HSE predicts that LiSb3O4F2 in Amm2 (remark: doubtful: two programs disagree under PBEsol) has a density of 4.901 g/cm³, a lattice constant c of 12.04 Å and a mean distance from the F site to its first shell of neighbours of 3.518 Å.
GGA-PBEsol predicts that ordered In0.625Ga0.375Se in Pm has a density of 6.090 g/cm³, a mean distance to the nearest neighbour of 2.573 Å, a lattice constant a of 4.477 Å, a lattice constant b of 4.012 Å, a lattice constant c of 21.48 Å and a β of the conventional cell of 90.24 °.
r²SCAN predicts that NbMoW2Ru4Co8 in I4mm has a density of 12.01 g/cm³, a mean distance to the nearest neighbour of 2.538 Å, a lattice constant a of 5.213 Å, a lattice constant c of 14.58 Å and a mean distance from the Mo site to its 12 nearest neighbours of 2.597 Å.
r²SCAN predicts that platinum silicide (PtSi) in C2/m has a density of 11.76 g/cm³, a mean distance to the nearest neighbour of 2.397 Å, a lattice constant a of 13.51 Å, a lattice constant b of 3.569 Å, a lattice constant c of 5.591 Å and a β of the conventional cell of 110.8 °. Experimentally, PtSi (MnP type, Pnma) has a density of 12.394 g/cm³ (X-ray density).
r²SCAN gives Ta3Co4Ge2Si2 in Immm a density of 11.23 g/cm³, a mean distance to the nearest neighbour of 2.391 Å, a lattice constant a of 3.710 Å, a lattice constant b of 6.357 Å, a lattice constant c of 12.29 Å and a mean distance from the Ta site to its first shell of neighbours of 2.705 Å.
r²SCAN predicts that Na2LiWO3H3 in R3 has a density of 3.919 g/cm³, a mean distance to the nearest neighbour of 1.937 Å, a lattice constant a of 5.462 Å, a lattice constant c of 14.16 Å and a mean distance from the H site to its 7 nearest neighbours of 2.248 Å.
GGA-PBEsol gives magnesium neodymium nickel phosphide (MgNdNi2P2) in P-3m1 a density of 6.403 g/cm³, a mean distance to the nearest neighbour of 2.434 Å, a lattice constant a of 3.906 Å, a lattice constant c of 6.827 Å and a mean distance from the Nd site to its 14 nearest neighbours of 3.081 Å.
r²SCAN predicts that Cu2TiO4 in Fd-3m has a density of 5.400 g/cm³, a mean distance to the nearest neighbour of 1.913 Å, a lattice constant a of 8.377 Å and a mean distance from the Cu site to its 6 nearest neighbours of 2.074 Å.